DFT results

DFT (r2SCAN) predicts that Ta<sub>2</sub>PtGa<sub>3</sub> [No. 166] (cell parameters taken from Ta<sub>2</sub>PtCu<sub>3</sub>) (remark: without LO-TO splitting) has a maximum zone-center phonon frequency (no LO-TO splitting) of 405 1/cm.

HSE06+BSE predicts that LiTlZrF6 [P312] (+3% biaxial strain in the (0001) plane, other dimensions held) has an electron–hole binding energy of the lowest direct excitonic state of 2.261 eV, an energy of the first bright exciton of 4.965 eV and a refractive index at λ = 589 nm from the Bethe–Salpeter equation of 1.669.

DFT-PBEsol gives In2Ga4NP4As [P1] (+0.5% biaxial strain in the (100) plane) an E<sub>strained</sub> − E<sub>unstrained</sub> of 0.466 meV per atom and a mean in-plane stress σ<sub>∥</sub> (positive = tensile) of 0.731 GPa.

DFT (r2SCAN) predicts that V<sub>5</sub>Ru [No. 65] (remark: without LO-TO splitting) has a maximum zone-center phonon frequency (no LO-TO splitting) of 307 1/cm.

DFT (r2SCAN) gives Mg2CdO3 [C2/c] a calculated direct gap E<sub>g</sub>,dir of 2.475 eV.

DFT-PBEsol predicts that ordered Ba<sub>0.75</sub>Ca<sub>0.25</sub>Te [No. 65] (-1% equibiaxial strain in (001)) has a volume of 38.7 Å^3/atom.

WC gives Ti<sub>3</sub>In [No. 223] a mean density of states in a window of roughly ±0.2 eV centred on E<sub>F</sub> of 1.291 states/eV per atom.

DFT (r2SCAN) predicts that BiTeF [P63mc] (+1% biaxial strain in the (0001) plane) has an E<sub>strained</sub> − E<sub>unstrained</sub> of 1.411 meV per atom and a mean in-plane stress σ<sub>∥</sub> (positive = tensile) of 0.796 GPa.